Cd5S4Se in Cm, #8, neutral missing Cd atom (VCd) (site 4 of 5), 30-atom cell by DFT-PBEsol (remark: doubtful: the moment doesn't fit the electron count, so bands are partly filled on this k-mesh) -> net spin magnetisation per cell 0.561 μB, maximum local spin moment 0.066 μB